HSE06 gives a Mn-on-Ti substitution in rutile (O₂Ti) (overall spin moment 3 μB when the defect charge is 0, 4 μB when it is -1) (remark: depends on the cell's size; such energies were too low in their lab check) a vertical photoluminescence energy for electron capture at charge 0 of 0.70 eV and a vertical excitation energy from the defect level to the CBM, initial charge state -1 of 2.94 eV.